Computed values

crystal & symmetry & system & method & result \\
\hline
ZrNbO4 & C2/m & - & r2SCAN meta-GGA & density 4.90 g/cm^3; energy above the convex hull of competing phases 110 meV per atom; cohesive energy (E_coh) 7.07 eV per atom \\
Li2AgSb & Cmcm & - & r²SCANh & calculated Eg^dir 0.86 eV; density 4.89 g/cm^3; energy above the convex hull of competing phases 45 meV per atom \\
Ba3ScPt2Zn2O3 & P4/mmm & - & r2SCAN meta-GGA & rigidity modulus 33 GPa; modulus of elasticity 86 GPa \\
CsAgHfTe2S & P2_1/m & - & r²SCAN+rVV10 & total magnetic moment per atom 0.00 Bohr magnetons per atom \\
In3O2(OH)4F & P2_1 & - & HSE06+D3 & E_f -1.49 eV per atom \\
normal spinel Mg2TiO4 & - & - & DFT (PBEsol) & total magnetic moment per atom 0.00 Bohr magnetons per atom \\
Cr2C & Pnnm & - & r2SCAN meta-GGA & V/N 10.6 Å³ per atom \\
Nd2NiSn & Cmcm & (170) surface, no spin & DFT (PBEsol) & work function 3.13 eV \\
Cu4Be & C2/m & - & r2SCAN meta-GGA & density 8.15 g/cm^3; energy above the convex hull of competing phases 20 meV per atom; density of states at the Fermi energy 0.26 per eV per atom \\
ScSi2 & Cmcm & - & r2SCAN meta-GGA & bulk modulus 93 GPa \\
ordered Sc0.25Al0.75N & Pmn2_1 & - & r2SCAN meta-GGA & bulk modulus 191 GPa \\
Zn5In4Ga4S17 & I-4 & - & r²SCAN+rVV10 & V/N 21.9 Å³ per atom \\